Computed values

Within r2SCAN+rVV10, orthorhombic Zn₃Ga₈O₃N₈HF(010) surface (Cmc2₁, no. 36) is found to have a semilocal electron affinity of 6.45 eV and a semilocal ionisation energy of 8.03 eV.

LiAgCu2I4 (I-42m) was studied in r²SCAN, where its energy of formation equals -0.51 eV/atom.

hexagonal KCuSe (P6₃/mmc, no. 194) was studied in HSE, where its computed least direct gap equals 1.35 eV and its computed band gap with spin-orbit coupling equals 1.30 eV.

Within r²SCAN, MgCdB (P-3m1) is found to have a bulk modulus of 82 GPa.

Within r²SCAN, Tl2Sc4Zr6N9 (P-3m1) is found to have an energy of formation of -1.75 eV/atom.

Within HSE, TlAt (Fm-3m) is found to have a computed least direct gap of 2.29 eV, a computed band gap with spin-orbit coupling of 1.55 eV, a density of 7.34 g/cm³ and an energy above competing phases of -158 meV/atom.

monoclinic Hf₂VCrC₃ (Cm, no. 8) was studied in r²SCAN, where its bulk modulus equals 203 GPa.

orthorhombic ordered SnTe₀.₅Se₀.₅ (Pmc2₁, no. 26) was studied in optB88-vdW, where its density equals 5.96 g/cm³ and its energy above competing phases equals 29 meV/atom.

Within LDA, orthorhombic Ta₃Be₂Si (Cmcm, no. 63) is found to have a net moment of 0.00 μB/atom.

triclinic AgCu₅Ge₅BO₁₈ (P1, no. 1) was studied in r2SCAN+U, where its density equals 3.68 g/cm³ and its energy above competing phases equals 82 meV/atom.

Interstitial hydrogen (Hᵢ) in hexagonal lithium borocarbide (LiBC) (P6₃/mmc, no. 194) was studied in r²SCAN, where its binding energy of one added H atom equals -1.91 eV, its volume that one added H atom takes up equals 2.2 Å³ and its change of the cell's net moment with one H atom added equals 0.96 μB.

A phosphorus dopant on a sulfur site (P_S) in cubic Cu₄TiS₄ (P4̄3m, no. 215) was studied in the study of a defect (r2SCAN, along one configuration coordinate), where its room-temperature width of the acceptor's emission band equals 0.13 eV.

rhombohedral BiInSe₃ (R3m, no. 160) was studied in HSE, where its computed least direct gap equals 1.27 eV.

Cu(BF4)F2 (C2/m) (double counting: following, kelvin: 600) was studied in r2SCAN+DMFT at 600 K with no U on the anions, where its magnetic ions' share of the states at the poorer edge of the gap by DMFT, taken as 0 if there is no gap or a wide band sets it equals 0.00 %.

orthorhombic dipotassium tellurate (K₂TeO₄) (Pbcn, no. 60) was studied in r²SCAN, where its shear modulus equals 19 GPa and its Young's modulus equals 51 GPa.

triclinic V₁₇S₃₂ (P1̄, no. 2) was studied in HSE, where its computed band gap equals 0.11 eV.